transition-state theory on optB88-vdW//r2SCAN+rVV10 predicts that the reaction phenol → OPh* + H* (by O-H scission) on clean Ru(0001) (1.01 nm² cell, gas at 10 Pa) (remark: r2SCAN+rVV10 missed its lab check on sticking probabilities) has an Arrhenius activation energy for reaction from the adsorbed state (250 °C) of 0.23 eV, a log10 of the rate constant from the adsorbed state in s⁻¹ at 250 °C of 10.6, a log10(k_−1/s⁻¹) for the reverse step at 250 °C of 2.7 and a log10 of the reactive sticking coefficient at 250 °C of 0.0. transition-state theory on ωB97M-V//r2SCAN+rVV10 gives the reaction O-H* + MoOCl4 → O-MoOCl3* + HCl on hydroxylated m-ZrO2(-111) with 4.5 bridging OH/nm² (1.33 nm² cell, gas at 10 Pa) (remark: r2SCAN+rVV10 missed its lab check on sticking probabilities; a lower path may exist; includes a rearrangement of the surface) an Arrhenius activation energy for reaction from the adsorbed state (250 °C) of 0.56 eV and a log10 of the rate constant from the adsorbed state in s⁻¹ at 250 °C of 7.5. transition-state theory on HSE06-D3(BJ)//r2SCAN+rVV10 predicts that the reaction O-H* + MoCl5 → O-MoCl4* + HCl at a full inhibitor layer of CF3COOH (bound by CF3COOH + OH* → C2O2F3* + H2O; 3.6 per nm²) on a-Al2O3 with an OH site density of 7.2 sites/nm² (1.11 nm² cell, gas at 10 Pa) (remark: not checked against measurements; one patch of a glass that a learned potential made; the slab has a lower form; with estimated vibrations) has an Arrhenius activation energy for reaction from the adsorbed state (400 °C) of 2.13 eV, a log10 of the rate constant from the adsorbed state in s⁻¹ at 400 °C of -2.7, a log10(k_−1/s⁻¹) for the reverse step at 400 °C of 4.6 and a log10 of the reactive sticking coefficient at 400 °C of -17.2. transition-state theory on r2SCAN+rVV10 predicts that the reaction AsH3 → AsH2* + H* on buckled-dimer p(2×2) phase of the clean (100) face of silicon (1.18 nm² cell, gas at 10 Pa) (remark: this method missed its lab check on sticking probabilities; a lower path may exist) has an Arrhenius activation energy for reaction from the adsorbed state (250 °C) of 0.17 eV, a log10 of the prefactor of the reaction from the adsorbed state in s⁻¹ at 250 °C of 12.4, a log10 of the rate constant from the adsorbed state in s⁻¹ at 250 °C of 10.8, a log10(k_−1/s⁻¹) for the reverse step at 250 °C of -2.5 and a log10 of the reactive sticking coefficient at 250 °C of 0.0. transition-state theory on rev-vdW-DF2//r2SCAN+rVV10 gives the reaction C4H12NSi* + H2O → C4H13NOSi + H* at a full inhibitor layer of bis(dimethylamino)dimethylsilane (bound by SiMe2(NMe2)2 + H* → SiC4H12N* + C2H7N; 2.1 per nm²) on a-SiO2 with an OH site density of 4.1 sites/nm² (1.45 nm² cell, gas at 10 Pa) (remark: r2SCAN+rVV10 missed its lab check on layers' densities and losses; one patch of a glass that a learned potential made; the slab has a lower form) an Arrhenius activation energy for reaction from the adsorbed state (250 °C) of 1.51 eV, a log10 of the rate constant from the adsorbed state in s⁻¹ at 250 °C of -2.2, a log10(k_−1/s⁻¹) for the reverse step at 250 °C of 1.0 and a log10 of the reactive sticking coefficient at 250 °C of -13.9. transition-state theory on optB88-vdW//r2SCAN+rVV10 gives the reaction MoO2(acac)2 → C10H13MoO6* + H* (by C-H scission; MoO2(acac)2 = bis(acetylacetonato)dioxomolybdenum) at a full inhibitor layer of aniline (bound by aniline → C6H6N* + ½ H2; 2.0 per nm²) on clean W(110) (1.48 nm² cell, gas at 10 Pa) (remark: not checked against measurements; with estimated vibrations) an Arrhenius activation energy for reaction from the adsorbed state (250 °C) of 1.82 eV, a log10 of the rate constant from the adsorbed state in s⁻¹ at 250 °C of -4.4, a log10(k_−1/s⁻¹) for the reverse step at 250 °C of 1.3 and a log10 of the reactive sticking coefficient at 250 °C of 0.0. transition-state theory on r2SCAN+rVV10 gives the reaction O-H* + Ru(EtCp)2 → O-Ru(EtCp)* + EtCpH (Ru(EtCp)2 = bis(ethylcyclopentadienyl)ruthenium) at a full inhibitor layer of acetic acid (bound by AcOH + OH* → C2H3O2* + H2O; 4.1 per nm²), less one molecule per cell, on a-TiO2 with an OH site density of 4.1 sites/nm² (1.46 nm² cell, gas at 10 Pa) (remark: not checked against measurements; an unconfirmed saddle; one patch of a glass that a learned potential made; with estimated vibrations) an Arrhenius activation energy for reaction from the adsorbed state (250 °C) of 2.12 eV, a log10 of the prefactor of the reaction from the adsorbed state in s⁻¹ at 250 °C of 12.7, a log10 of the rate constant from the adsorbed state in s⁻¹ at 250 °C of -7.7, a log10(k_−1/s⁻¹) for the reverse step at 250 °C of 0.8 and a log10 of the reactive sticking coefficient at 250 °C of -16.8. transition-state theory on r2SCAN+rVV10 predicts that the reaction N-H* + Ru(EtCp)(NC4H4) → N-Ru(EtCp)* + pyrrole (Ru(EtCp)(NC4H4) = (ethylcyclopentadienyl)(pyrrolyl)ruthenium) at a full inhibitor layer of acetic acid (bound by AcOH + NH2* → C2H3O2* + NH3; 4.3 per nm²) on a-Si3N4 with 4.3 NH2/nm² and 4.3 NH/nm² (1.16 nm² cell, gas at 10 Pa) (remark: not checked against measurements; its edge-sharing tetrahedra may be unusually reactive; one patch of a glass that a learned potential made; the slab has a lower form; with estimated vibrations) has an Arrhenius activation energy for reaction from the adsorbed state (250 °C) of 2.11 eV, a log10 of the prefactor of the reaction from the adsorbed state in s⁻¹ at 250 °C of 12.2, a log10 of the rate constant from the adsorbed state in s⁻¹ at 250 °C of -8.1, a log10(k_−1/s⁻¹) for the reverse step at 250 °C of 7.9, an Arrhenius desorption energy E_des of the gaseous product, T = 250 °C of 1.05 eV and a log10 of the frequency factor for desorption of the gaseous product in s⁻¹ at 250 °C of 18.7. transition-state theory on HSE06-D3(BJ)//r2SCAN+rVV10 predicts that the reaction O-H* + Hf(MeCp)2Me(OMe) → O-Hf(MeCp)2(OMe)* + CH4 (Hf(MeCp)2Me(OMe) = methoxo(methyl)bis(methylcyclopentadienyl)hafnium) at a full inhibitor layer of (dimethylamino)trimethylsilane (bound by SiMe3(NMe2) + H* → SiC3H9* + C2H7N; 2.5 per nm²), less one molecule per cell, on a-HfO2 with an OH site density of 6.7 sites/nm² (1.19 nm² cell, gas at 10 Pa) (remark: not checked against measurements; a spectator ligand has slipped on or left its metal; an unconfirmed saddle; one patch of a glass that a learned potential made; with estimated vibrations) has an Arrhenius activation energy for reaction from the adsorbed state (250 °C) of 1.53 eV, a log10 of the rate constant from the adsorbed state in s⁻¹ at 250 °C of -4.2, a log10(k_−1/s⁻¹) for the reverse step at 250 °C of -3.5 and a log10 of the reactive sticking coefficient at 250 °C of -10.7. transition-state theory on rev-vdW-DF2//r2SCAN+rVV10 predicts that the reaction N-H* + Hf(NO3)4 → N-Hf(NO3)3* + HNO3 on AlN(0001), with NH2 on three in four of the top Al atoms and NH3 on the rest (1.00 nm² cell, gas at 10 Pa) (remark: this method missed its lab check on sticking probabilities; a higher saddle may lie on the way; an upper limit; the adsorbed molecule has a nearly broken bond; the polar slab has an unscreened field) has an Arrhenius activation energy for reaction from the adsorbed state (250 °C) of 1.63 eV and a log10 of the rate constant from the adsorbed state in s⁻¹ at 250 °C of -2.1. transition-state theory on optB88-vdW//r2SCAN+rVV10 predicts that the reaction HfCp(NMe2)3 → Hf(C5H5)(NMe2)2* + NMe2* (HfCp(NMe2)3 = (cyclopentadienyl)tris(dimethylamido)hafnium) on clean (001) surface of C54-type TiSi2 (1.57 nm² cell, gas at 10 Pa) (remark: r2SCAN+rVV10 missed its lab check on sticking probabilities; a higher saddle may lie on the way; other bonds change too; the adsorbed molecule has a nearly broken bond; the slab has a lower form) has an Arrhenius activation energy for reaction from the adsorbed state (250 °C) of 0.10 eV, a log10 of the rate constant from the adsorbed state in s⁻¹ at 250 °C of 11.1 and a log10 of forward reaction events per site per second at 250 °C, disregarding the reverse reaction of 4.1. transition-state theory on r2SCAN+rVV10 predicts that the reaction C5H7O2* + H2 → Hacac + H* at a full inhibitor layer of acetylacetone (enol) (bound by Hacac + OH* → C5H7O2* + H2O; 2.8 per nm²) on native cobalt oxide, modelled as wurtzite CoO(0001) with 5.7 bridging OH/nm² (1.40 nm² cell, gas at 10 Pa) (remark: this method missed its lab check on layers' densities and losses; a higher saddle may lie on the way) has an Arrhenius activation energy for reaction from the adsorbed state (250 °C) of 1.30 eV, a log10 of the prefactor of the reaction from the adsorbed state in s⁻¹ at 250 °C of 11.7, a log10 of the rate constant from the adsorbed state in s⁻¹ at 250 °C of -0.9, a log10(k_−1/s⁻¹) for the reverse step at 250 °C of 12.8 and a log10 of the reactive sticking coefficient at 250 °C of -16.0. transition-state theory on optB88-vdW//r2SCAN+rVV10 gives the reaction [S]* + Mo(CO)6 → [S]Mo(CO)5* + CO at a full inhibitor layer of benzenethiol (bound by PhSH → C6H5* + S* + ½ H2; 2.0 per nm²) on clean Mo(110) (1.54 nm² cell, gas at 10 Pa) (remark: not checked against measurements; an unconfirmed saddle; with estimated vibrations) an Arrhenius activation energy for reaction from the adsorbed state (250 °C) of 0.50 eV, a log10 of the rate constant from the adsorbed state in s⁻¹ at 250 °C of 4.2, a log10(k_−1/s⁻¹) for the reverse step at 250 °C of -0.1 and a log10 of the reactive sticking coefficient at 250 °C of -7.7. transition-state theory on optB88-vdW//r2SCAN+rVV10 predicts that the reaction HfCp(OMe)3 → C8H13HfO3* + H* (by C-H scission; HfCp(OMe)3 = (cyclopentadienyl)trimethoxohafnium) on clean Co(0001) (0.84 nm² cell, gas at 10 Pa) (remark: r2SCAN+rVV10 missed its lab check on sticking probabilities; crowded by its periodic images) has an Arrhenius activation energy for reaction from the adsorbed state (250 °C) of 0.56 eV, a log10 of the rate constant from the adsorbed state in s⁻¹ at 250 °C of 7.6, a log10(k_−1/s⁻¹) for the reverse step at 250 °C of 5.8 and a log10 of the reactive sticking coefficient at 250 °C of 0.0. transition-state theory on optB88-vdW//r2SCAN+rVV10 gives the reaction Mo(CO)5* + H2 → Mo(CO)5(H2) (which leaves the surface) on TiN(111), with a full layer of O in the places of the next N, and H on one O in three, carrying the product of Mo(CO)6 → Mo(CO)5* + CO (0.93 nm² cell, gas at 10 Pa) (remark: not checked against measurements; the precursor's own reaction is doubtful) an Arrhenius activation energy for reaction from the adsorbed state (250 °C) of 0.86 eV, a log10 of the rate constant from the adsorbed state in s⁻¹ at 250 °C of 3.9, a log10(k_−1/s⁻¹) for the reverse step at 250 °C of 8.4 and a log10 of the reactive sticking coefficient at 250 °C of -8.8. transition-state theory on rev-vdW-DF2//r2SCAN+rVV10 gives the reaction HfCp(NMe2)3 → C11H22HfN3* + H* (by C-H scission; HfCp(NMe2)3 = (cyclopentadienyl)tris(dimethylamido)hafnium) at a full inhibitor layer of acetic acid (bound by AcOH → C2H3O2* + ½ H2; 6.7 per nm²), less one molecule per cell, on bare Cu(111) (1.48 nm² cell, gas at 10 Pa) (remark: not checked against measurements; an unconfirmed saddle; with estimated vibrations) an Arrhenius activation energy for reaction from the adsorbed state (250 °C) of 1.09 eV, a log10 of the rate constant from the adsorbed state in s⁻¹ at 250 °C of 2.2 and a log10 of the reactive sticking coefficient at 250 °C of -13.2.